First-principles data

With DFT-PBEsol, we obtain for AlGaO<sub>3</sub> [Pmn2<sub>1</sub>] (remark: doubtful) a hole mass (harmonic mean over directions) of 2.380 m_e.
With DFT-PBEsol, we obtain for thallium tantalum selenide (Tl<sub>3</sub>TaSe<sub>4</sub>) [I-43m] a hole mass (harmonic mean over directions) of 0.702 m_e.
With DFT-PBEsol, we obtain for GeO<sub>8</sub>Sn<sub>3</sub> [C2/m] (+4.5% biaxial strain in the (010) plane) a hole mass (harmonic mean over directions) of 1.523 m_e, an energy relative to the unstrained cell of 36.79 meV/atom and a mean in-plane stress, positive in tension of 10.68 GPa.
Calculations on disilicon dinitride oxide (Si<sub>2</sub>N<sub>2</sub>O) [Cmc2<sub>1</sub>] (+3% biaxial strain in the (010) plane, other dimensions held) with DFT-PBE yield a hole mass (harmonic mean over directions) of 1.907 m_e and a mean in-plane stress, positive in tension of 11.04 GPa.
With PBEsol+D3, we obtain for KO3Br [R3m] (-2% biaxial strain in the (0001) plane) (remark: doubtful: it relaxed to a cell whose proportions differ from the given one's by over 8%) a hole mass (harmonic mean over directions) of 0.874 m_e, an energy relative to the unstrained cell of 2.600 meV/atom and a mean in-plane stress, positive in tension of -1.372 GPa.
With DFT-PBEsol, we obtain for Hf<sub>2</sub>O<sub>8</sub>TiZr [Cm] (+3% uniaxial strain along [001]) a hole mass (harmonic mean over directions) of 2.574 m_e, an energy relative to the unstrained cell of 9.015 meV/atom and a uniaxial stress, positive in tension of 7.419 GPa.
With DFT (r2SCAN), we obtain for scandium tantalate (ScTaO<sub>4</sub>) [Cmc2<sub>1</sub>] (remark: doubtful) a hole mass (harmonic mean over directions) of 1.692 m_e.
Calculations on CeO<sub>6</sub>Th<sub>2</sub> [Immm] (-1.6% uniaxial strain along [001]) with DFT (r2SCAN) (remark: doubtful) yield a hole mass (harmonic mean over directions) of 1.280 m_e.
With DFT (r2SCAN), we obtain for a sheet of ZrSSe a hole mass (harmonic mean over directions) of 0.237 m_e.
With DFT-PBEsol, we obtain for SnC [P63mc] (+4.5% shear strain between [1-100] and [11-20]) a hole mass (harmonic mean over directions) of 0.185 m_e, an energy relative to the unstrained cell of 8.886 meV/atom and a shear stress of 3.972 GPa.
With DFT-PBE, we obtain for GaO<sub>4</sub>ScSr [I4mm] a hole mass (harmonic mean over directions) of 1.652 m_e.
Calculations on BiLiO<sub>6</sub>Sn<sub>2</sub> [R3] with DFT-PBEsol yield a hole mass (harmonic mean over directions) of 1.666 m_e.
With DFT (r2SCAN), we obtain for cesium sodium lanthanum chloride (Cs<sub>2</sub>NaLaCl<sub>6</sub>) [P4/mmm] (at 8 GPa) (remark: doubtful) a hole mass (harmonic mean over directions) of 3.471 m_e.
With DFT-PBEsol, we obtain for MgTe<sub>3</sub>Zn<sub>2</sub> [Imm2] (+2% biaxial strain in the (001) plane) a hole mass (harmonic mean over directions) of 0.243 m_e, an energy relative to the unstrained cell of 3.757 meV/atom and a mean in-plane stress, positive in tension of 0.995 GPa.
Calculations on Cs<sub>2</sub>PbSe<sub>3</sub> [C2/m] with MS2 (remark: doubtful) yield a hole mass (harmonic mean over directions) of 0.629 m_e.
With DFT-PBE, we obtain for Ba<sub>2</sub>O<sub>6</sub>TiZr [P4/mmm] (remark: doubtful) a hole mass (harmonic mean over directions) of 1.270 m_e.